Simulation summary

Y2O3 [P2_1/m, monoclinic] (ε_biax = +0.75% in the (010) plane) was studied in r2SCAN meta-GGA, where its longest distance from O to its first shell of neighbours equals 2.724 Å and its strain normal to the (010) plane equals -0.399 %.